compound  space group  method  result
Rb2MoF6  P-3m1  r²SCAN+U  quadrupole coupling size (Mo) 10.6 MHz; highest NQR line (Mo) 3.19 MHz; field gradient Vzz (F) 7.48 ×10²¹ V/m²; field gradient's asymmetry (F) 0.36
TaTi2Ge  P4/mmm  r2SCAN meta-GGA  quadrupole coupling size (Ta) 1746 MHz; highest NQR line (Ta) 374 MHz; field gradient Vzz (Ge) -1.96 ×10²¹ V/m²; field gradient's asymmetry (Ge) 0.00; quadrupole coupling size (Ge) 9.28 MHz; highest NQR line (Ge) 1.55 MHz